Simulation summary

Calculations on cubic C₆N₄ (#215) with rVV10 (remark: doubtful: two programs disagree under rVV10) yield a total-energy difference E − E_P21/c of -150.7 meV per atom. Calculations on orthorhombic cesium hafnium oxide (Cs₂HfO₃) (#64) with HSE06 (remark: doubtful: it includes the strain energy of another functional's geometry) yield a total-energy difference E − E_P21/c of -18.86 meV per atom.